Simulation summary

Compound; Symmetry; System; Functional; Linear thermal expansion at 300 K in dynamics under a universal potential [10⁻⁶/K]
Sc2Co3Ga; P63/mmc, No. 194; temperature: 1600; PET-OMat, by classical dynamics at 300 K; 15.1
Ni4Ga3Ge4; R-3m, No. 166; temperature: 1200; PET-MAD, by classical dynamics at 300 K; 17.2
TiMnCo; Imma; temperature: 1600; PET-OMat, by classical dynamics at 300 K; 11.7
Zr3O3N2; P-1, No. 2; temperature: 1200; PET-MAD, by classical dynamics at 300 K; 4.9